rev-vdW-DF2 gives a two-dimensional (2D) nanosheet of GeSb2Se2Te2 (strained +2.4% along both in-plane axes) (remark: doubtful) an electron affinity of 5.87 eV.
HSE06 gives a two-dimensional (2D) nanosheet of Sb2O3 (antimony trioxide) an electron affinity of 1.75 eV.
PW91 predicts that a sheet of InGaSe2 has an electron affinity of 4.45 eV.
HSEsol gives a two-dimensional (2D) nanosheet of Sn2ZrS3Se3 (with the lattice vectors of TiSn2S3Se3) (remark: doubtful) an electron affinity of 5.51 eV.
PBE gives a sheet of AuCl (on the lattice of AuBr) an electron affinity of 3.59 eV.
HSE06@PBE predicts that a two-dimensional (2D) nanosheet of SnPbCl4 (uniaxially strained by +4% along a shortest lattice vector) has an electron affinity of 4.15 eV.
r2SCAN predicts that a two-dimensional (2D) nanosheet of BiSbSe2Te (strained +1% along both in-plane axes) has an electron affinity of 4.86 eV.
PBEsol gives a two-dimensional (2D) nanosheet of GeSb2SeTe3 (strained -0.5% along both in-plane axes) (remark: doubtful) an electron affinity of 4.42 eV.
revPBE predicts that a two-dimensional (2D) nanosheet of ZrHfSiGeTe8 (ε = +2% along the shortest lattice translation, zero transverse strain) has an electron affinity of 3.94 eV.
LDA gives a two-dimensional (2D) nanosheet of CdGeCl6 an electron affinity of 5.53 eV.
PBEsol gives a two-dimensional (2D) nanosheet of GeS (germanium monosulfide) (uniaxial ΔL/L_0 = +0.8% along the in-plane direction orthogonal to a shortest lattice vector) an electron affinity of 3.36 eV.
PBE gives a two-dimensional (2D) nanosheet of ordered MoSe0.5Te1.5 (uniaxially strained by +1% along a shortest lattice vector) (remark: doubtful) an electron affinity of 4.00 eV.
r2SCAN gives a two-dimensional (2D) nanosheet of WSSe (uniaxially strained by +1.5% along a shortest lattice vector) (remark: doubtful) an electron affinity of 3.40 eV.
revTPSS predicts that a two-dimensional (2D) nanosheet of ordered GaSe0.5S0.5 (remark: doubtful) has an electron affinity of 3.79 eV.
PBEsol predicts that a sheet of Mg2Cd2I5Cl3 (+4% biaxial strain in its plane) has an electron affinity of 4.06 eV.
HSE06@PBE gives a two-dimensional (2D) nanosheet of ordered MoS1.5Se0.5 (strained +0.5% along both in-plane axes) (remark: doubtful) an electron affinity of 3.47 eV.